formula, case, theory, remark, work function φ [eV]
C, "sheet, two layers, parallel, C over a hollow", LDA, -, 4.5
HfSeTe, "two-dimensional structure, bilayer, 0° twist, Te atop Te", PBE, doubtful, 4.9
GeSb2Se4, "sheet, two layers, turned 180°, Se over Sb", LDA, doubtful, 4.6
NbOS, "sheet, two layers, turned 180°, O over S", r2SCAN, doubtful, 6.1
TaS2, sheet, r2SCAN+D3(BJ), -, 5.1
CoTe2, "sheet, two layers, parallel, Te over a deeper Te", rev-vdW-DF2, -, 5.0
TiSe2 (titanium(IV) selenide), "two-dimensional structure, bilayer, 180° twist, Se above subsurface Se", r2SCAN+D3(BJ), doubtful, 5.4
ordered Zr0.5Ti0.5Br, two-dimensional structure, PBE+D3(BJ), doubtful, 4.1
GeSc2Se2Te2, "sheet, two layers, parallel, Se over Ge", LDA, doubtful, 5.3
CoO2 (cobalt(IV) oxide), "two-dimensional structure, parallel-stacked bilayer with O directly above non-interfacial O", r2SCAN+D3(BJ), -, 8.1
NbS2 (niobium(IV) sulfide), two-dimensional structure, LDA, -, 5.6
MgSiS3, sheet, r2SCAN, doubtful, 5.0
YCl (yttrium monochloride), "two-dimensional structure, bilayer, one layer rotated by 180°, Cl directly above Y", r2SCAN, -, 4.8
VS2 (vanadium(IV) sulfide), "two-dimensional structure, bilayer, 180° twist, S above a hollow site", LDA, doubtful, 6.3
NbSe2 (niobium(IV) selenide), "two-dimensional structure, 2L, θ = 180°, Se atop Se", SCAN, -, 5.7
CdSiSeTe2, "two-dimensional structure, bilayer, one layer rotated by 180°, Te directly above Se", rev-vdW-DF2, doubtful, 4.7
SnSTe, "two-dimensional structure, bilayer, one layer rotated by 180°, Te directly above S", LDA, doubtful, 5.7
IrO2 (iridium(IV) oxide), two-dimensional structure, LDA, -, 6.5
ordered PtS0.5Te0.5, two-dimensional structure, PBE+D3(BJ), doubtful, 4.5
Al2PbGeI2, "two-dimensional structure, bilayer, parallel stacking, I over Al", LDA, doubtful, 4.0
HfSTe, "two-dimensional structure, 2L, θ = 180°, Te atop Te", PBE, -, 4.9